r2SCAN+rVV10 predicts that adsorbed CH$_{4}$ on the Si$_{0.5}$Ge$_{0.5}$(100)-2×1 surface with singly H-terminated dimers (one H per dimer atom) (molecularly adsorbed at 0.82 per nm²) (remark: not checked against measurements; one random arrangement of the alloy) has a ΔE$_{ads}$ (negative means binding) of -0.13 eV. ωB97M-V//r2SCAN+rVV10 predicts that GeH4 adsorbed on amorphous SiO2 with 4.1 Si-CH3 per nm² (coverage 0.69 per nm², intact) (remark: not checked against measurements; one small patch, and a learned potential made the glass) has a ΔE$_{ads}$ (negative means binding) of -0.35 eV. r2SCAN+rVV10 predicts that SiH2(NEt2)2 adsorbed on Si(100)-(2×1), with one F on each dimer atom (molecularly adsorbed at 0.42 per nm²) (remark: not checked against measurements) has a ΔE$_{ads}$ (negative means binding) of -0.64 eV. HSE06-D3//r2SCAN+rVV10 gives Mo(CO)6 on an amorphous HfO2 film surface with [OH] = 6.7 nm⁻² (molecular adsorption, coverage 0.84 nm⁻²) (remark: not checked against measurements; one small patch, and a learned potential made the glass) a ΔE$_{ads}$ (negative means binding) of -0.98 eV. HSE06-D3//r2SCAN+rVV10 predicts that atomic H adsorbed on hydroxylated α-Al2O3(1-102), with 4.1 terminal OH and 4.1 bridging OH per nm² (coverage 0.82 per nm²) (remark: not checked against measurements) has a ΔE$_{ads}$ (negative means binding) of -0.67 eV and an energy of adsorption from half an isolated H$_{2}$ molecule of 1.59 eV. RPBE-D3//r2SCAN+rVV10 predicts that pyridine adsorbed on bare β-Si3N4(0001) (molecularly adsorbed at 0.67 per nm²) (remark: not checked against measurements; the surface is metastable, as it has a lower form) has a ΔE$_{ads}$ (negative means binding) of -3.94 eV. optB88-vdW//rev-vdW-DF2 predicts that CFCOH on Ru(0001) (remark: the same calculation in rev-vdW-DF2 missed its lab check) has a binding energy to the surface (negative if bound) of -4.35 eV and a formation energy relative to H$_{2}$O(g), CH$_{4}$(g), HF(g) and H$_{2}$(g) of 2.72 eV. RPBE//rev-vdW-DF2 gives CH3CHCHN(CH3)CH3 adsorbed on Al-terminated θ-CuAl2(001) (remark: the same calculation in rev-vdW-DF2 missed its lab check) a binding energy to the surface (negative if bound) of -0.31 eV and a formation energy relative to CH$_{4}$(g), NH$_{3}$(g) and H$_{2}$(g) of 5.47 eV.